Calculated properties

Q: What does HSE06 give for KMnSb in #129?
A: The calculated bandgap is 1.74 eV.

Q: What does r²SCAN+rVV10 give for Cs2Hf2O5 in #12?
A: The V/N is 20.0 Å³ per atom.

Task: estimate the r²SCAN+rVV10 result for Cs2GeS3 in #12.
Answer: ρ 3.61 g/cm^3, signed distance to the hull of all other phases (positive above) -43 meV/atom and cohesive energy of the solid 3.64 eV/atom

Q: What does PBEsol, for the best-conducting or the mean polarisation give for AuGa8 in #139 (wavelength: 633, thickness: 10)?
A: The lowest plasmon energy for the most conductive or the average polarisation is 13.52 eV.

Q: What does r²SCAN+rVV10 give for NiTa2S5 in #63?
A: The ratio of the highest to the intermediate plasma energy ħω_p is 2.4.

Q: What does r²SCAN+rVV10 give for Y2TeI2 in #164?
A: The formation energy is -1.51 eV/atom.

Q: What does rev-vdW-DF2 give for PbMgSe2 in #59?
A: The V/N is 25.2 Å³ per atom.

Task: estimate the r2SCAN result for DyRu2P2 in #139.
Answer: formation energy -1.14 eV/atom

Q: What does r2SCAN give for ScSn4 in #65?
A: The formation energy is -0.22 eV/atom.

Q: What does r²SCAN+rVV10 give for HgIF in #187?
A: The ρ is 7.18 g/cm^3, the cohesive energy of the solid is 1.81 eV/atom and the electronic DOS g(EF) is 0.407 per eV per atom.

Q: What does r²SCAN+rVV10 give for Sr5Cd2Se7 in #12?
A: The total magnetic moment per atom is 0.00 Bohr magnetons per atom.

Task: estimate the r²SCAN+D4 result for ordered Hf0.5Ti0.5Br2 in #59.
Answer: calculated bandgap 0.65 eV

Task: estimate the r2SCAN result for CsXeF7 in #198 (remark: without LO-TO splitting).
Answer: highest Γ-point phonon frequency 547 cm^-1

Q: What does PBEsol, Reuss's bound at 300 K give for CaTi3N4 in #166?
A: The Reuss lower bound on the bulk modulus at T = 300 K from GGA-PBEsol is 229 GPa.

Task: estimate the time-dependent LDA result for Ta4VC5 in I4/m.
Answer: main EELS peak energy (TDDFT) 26.0 eV

Q: What does anisotropic Eliashberg theory in PBEsol give for LiAl3 in #194?
A: The Tc obtained by solving the anisotropic Eliashberg equations is 1.3 K.

Task: estimate the G0W0 from r²SCAN (with r²SCAN's spin-orbit coupling added) result for Ag4SiO4 in #86.
Answer: calculated lowest direct G₀W₀ quasiparticle gap including SOC 2.56 eV and lowest direct bandgap relative to the fundamental bandgap (one-shot GW with spin-orbit interaction) 0.55 eV

Q: What does PBEsol give for La2Ni2Br in Ama2?
A: The V/N is 23.6 Å³ per atom.

Task: estimate the HSE06 result for Na2SrIn2O5 in #8.
Answer: calculated Eg (direct) 3.50 eV and ρ 5.56 g/cm^3

Task: estimate the r2SCAN result for Hg2CdSnF6 in #58.
Answer: ρ 6.94 g/cm^3, signed distance to the hull of all other phases (positive above) 83 meV/atom and cohesive energy of the solid 3.09 eV/atom

Task: estimate the r²SCAN+U result for NiMnO2 in #59.
Answer: ρ 6.05 g/cm^3 and signed distance to the hull of all other phases (positive above) 15 meV/atom

Task: estimate the r²SCAN, from the Fermi surface result for Y3Ru2Te2 in #166.
Answer: direction-averaged plasma frequency 2.76 eV

Q: What does a calculation of effective masses (r²SCAN on HSE06's structure, without spin-orbit coupling) give for NaBa3SbO6 in R-3c?
A: The averaged hole mass from the r2SCAN meta-GGA is 3.31 m0, the conduction-band density of states effective mass is 0.45 m0, the smallest principal value of the conduction-band effective mass tensor is 0.37 m0, the m*e along the heaviest axis is 0.52 m0, the energy of the next band above the CBM at the same k-point, relative to the CBM is 0.72 eV and the density of states effective mass of holes mdh is 6.05 m0.

Task: estimate the HSE06 result for CsNbMoO6 in #46.
Answer: calculated Eg (direct) 4.27 eV, ρ 4.83 g/cm^3 and signed distance to the hull of all other phases (positive above) 3 meV/atom